Calculated properties

1. trigonal In5BN6 (space group P31m): PET-OMat-S+D3(BJ) (machine-learned potential) frequency of the lowest Γ-point optical mode (negative values denote imaginary frequencies) 94.51 1/cm
2. orthorhombic TiHf2N3 (space group Immm), -1.6% equibiaxial strain in (001): DFT (PBEsol) DOS within ~0.2 eV of EF 0.367 states/eV per atom
3. TaNb3 (space group Fm-3m): DFT (PBE) frequency of the lowest Γ-point optical mode (negative values denote imaginary frequencies) 138.0 1/cm
4. zinc-blende gallium(III) nitride, +1.6% equibiaxial strain in (001): GW (G0W0@PBE) calculated Eg^dir 2.696 eV; vs experimental value: unstrained GaN (zincblende, F-43m): band gap = 3.3 eV (0 K, direct)
5. tetragonal Sn2LuKO6 (space group P4/mmm): HSE06@PBE calculated Eg^dir 3.895 eV
6. Cd4Hg2SSe5 (space group P3m1), +1% uniaxial strain along [0001], other dimensions held: DFT (r2SCAN) average distance from each atom to its closest neighbor 2.643 Å, minimum first-shell coordination distance d_min of Hg 2.619 Å, distance from Hg to its farthest first-shell neighbor 2.698 Å
7. hexagonal ordered Ta0.5Nb0.5N (space group P-6): DFT (PBEsol) mass per unit volume 11.16 g cm⁻³, average distance from each atom to its closest neighbor 2.080 Å, lattice constant a 5.189 Å, c-axis lattice parameter 5.780 Å, first-shell ⟨d⟩ at the Nb site 2.102 Å
8. GaAlNP (space group Pmc21), +1.5% biaxial strain in the (001) plane, other dimensions held: HSE06@PBE calculated Eg^dir 1.047 eV
9. tetragonal HfZrSr2O6 (space group P4/mmm): revPBE calculated band gap 3.4 eV
10. trigonal MoSiC2 (space group P3m1): r²SCAN+SOC E_f 0.2 eV atom⁻¹
11. tetragonal AlFeLa2O6 (space group P4/mmm): DFT (PBE) (remark: doubtful) net magnetic moment μ 0.2 Bohr magnetons per atom
12. EuFe6Al6 (space group Immm): PBE+U maximum site-projected spin moment 6.720 μB
13. trigonal InCu3 (space group P-3m1), pressurized to 4 GPa: WC average volume per atom 14 Å³/atom
14. tetragonal TiHgK2Te4 (space group I-42m), -1.5% equibiaxial strain in (001): hybrid DFT (HSE06) calculated Eg^dir 2.112 eV
15. Al2AsSb (space group Cm): DFT (PBEsol) calculated Eg^dir 0.556 eV
16. tetragonal Nb3HfSe8 (space group P-4m2), pressurized to 1 GPa: DFT (PBE) calculated band gap 0.0 eV
17. cubic WCdMg2Te6 (space group Fm-3m): DFT (PBEsol) DOS within ~0.2 eV of EF 0.993 states/eV per atom, relative energy E_rel (reference: Imm2 structure) 447.0 meV atom⁻¹
18. tetragonal RuZrN2 (space group P4/mmm): MACE-MPA-0 (machine-learned potential) average volume per atom 11 Å³/atom
19. hexagonal TaSiC2 (space group P63mc): LAK DOS within ~0.2 eV of EF 0.322 states/eV per atom
20. HfVSe2Te2, sheet: DFT (PBE) (remark: doubtful) vacuum work function 4.9 eV
21. LaRhSn3 (space group I4mm): optB88-vdW average volume per atom 25 Å³/atom
22. TlLuAsCl, two-dimensional structure: DFT (PBEsol) (remark: doubtful) electron affinity (EA) 3.2 eV
23. monoclinic ordered TiSi0.625Ge0.375 (space group C2/m), -2% equibiaxial strain in (100): RPBE (remark: doubtful: the average over energy may be far from the value at the Fermi level itself, and can even change the other way) DOS within ~0.4 eV of EF 0.562 states/eV per atom
24. cubic TiNi4GeO8 (space group F-43m): RPBE (remark: not the ground state; doubtful: it includes the strain energy of another functional's geometry) E_f -1.3 eV atom⁻¹